## Co2RhAl3 [#123]
r2SCAN+SOC results
magnetic anisotropy constant: 0.030 MJ/m³
magnetic anisotropy energy: 0.0067 meV per magnetic atom

## TiVN2 [#123]
r2SCAN+SOC results
magnetic anisotropy constant: 0.013 MJ/m³
magnetic anisotropy energy: 0.0031 meV per magnetic atom

## MnCrTiO6 [#102]
r2SCAN+SOC results
magnetic anisotropy constant: 0.14 MJ/m³
magnetic anisotropy energy: 0.038 meV per magnetic atom

## YCoSi [#129]
r2SCAN+SOC results
magnetic anisotropy constant: 0.084 MJ/m³
magnetic anisotropy energy: 0.028 meV per magnetic atom